First-principles data

compound; symmetry; system; functional; calculated direct band gap [eV]
KMgSbCl₆; P312; -; DFT-r2SCAN; 3.814
KRhSe2; P-3m1; -; DFT-HSE06; 2.125
Cd₃PbSe₄; R3m; using the Cd₃HgSe₄ cell parameters; DD-r2SCANH; 2.301
BeZn₅SSe₅; Pm; at a pressure of 0.5 GPa; B1WC; 2.626
ZnBr2; P-3m1; -; DFT (LDA); 3.271
InGa₂As₃; I4̄m2; -; revTPSS; 0.189
Sc2AlN3; Immm; at 6 GPa; DFT-HSE06; 2.837
Mg₃Zn₃Se₄Te₂; P3m1; -; DFT (LDA); 0.785